PET-OMat-S+D3(BJ) (machine-learned potential) predicts that monoclinic CdNb2S7Zn (space group C2) (+1.5% biaxial strain in the (001) plane) has an average volume per atom of 24 Å3/atom.